Q: What does PBEsol give for rhombohedral Ir₂Ta₃Zr₃ [R32, #155]?
A: The volume is 17.9 A^3/atom.

Task: estimate the HSE06 result for trigonal Nb₄Sr₂Ba₃O₁₅ [P3m1, #156].
Answer: volume 13.9 A^3/atom

Task: estimate the PET-OMAD-S (machine-learned potential) result for Sc8C4S2TeSe [Imm2].
Answer: volume 15.8 A^3/atom

Q: What does r²SCAN give for trigonal NbTaHf [P3m1, #156]?
A: The volume is 19.3 A^3/atom.